α-silicon nitride (P31c, trigonal), conduction-band electrons by r2SCAN+SOC => S at carrier concentration 1e+18 cm⁻³ and T = 600 K -627 μV K⁻¹, S at carrier concentration 1e+19 cm⁻³ and T = 600 K -430 μV K⁻¹, S at carrier concentration 1e+20 cm⁻³ and T = 600 K -240 μV K⁻¹, S at carrier concentration 1e+21 cm⁻³ and T = 600 K -101 μV K⁻¹
Zr<sub>2</sub>Pd<sub>2</sub>InBi (I-42d, tetragonal), conduction-band electrons by r2SCAN+SOC (remark: The undoped crystal's own electrons and holes change the coefficient by 10 μV/K or more up to 10¹⁹ per cm³ at 600 K and up to 10²⁰ at 900 K, and the second set's often at heavier doping and lower temperature too. Those values hang on the gap, and on giving electrons and holes the same relaxation time. HSE06 gives these bands a gap of 0.56 eV) => S at carrier concentration 1e+18 cm⁻³ and T = 600 K -256 μV K⁻¹, S at carrier concentration 1e+19 cm⁻³ and T = 600 K -425 μV K⁻¹, S at carrier concentration 1e+20 cm⁻³ and T = 600 K -255 μV K⁻¹, S at carrier concentration 1e+21 cm⁻³ and T = 600 K -89 μV K⁻¹
Sr2NI (R-3m), electrons by HSE06+SOC => S at carrier concentration 1e+18 cm⁻³ and T = 600 K -613 μV K⁻¹, S at carrier concentration 1e+19 cm⁻³ and T = 600 K -416 μV K⁻¹, S at carrier concentration 1e+20 cm⁻³ and T = 600 K -224 μV K⁻¹, S at carrier concentration 1e+21 cm⁻³ and T = 600 K -76 μV K⁻¹
Bi2O3 (P63mc), holes by r2SCAN+SOC => S at carrier concentration 1e+18 cm⁻³ and T = 600 K 722 μV K⁻¹, S at carrier concentration 1e+19 cm⁻³ and T = 600 K 523 μV K⁻¹, S at carrier concentration 1e+20 cm⁻³ and T = 600 K 324 μV K⁻¹, S at carrier concentration 1e+21 cm⁻³ and T = 600 K 124 μV K⁻¹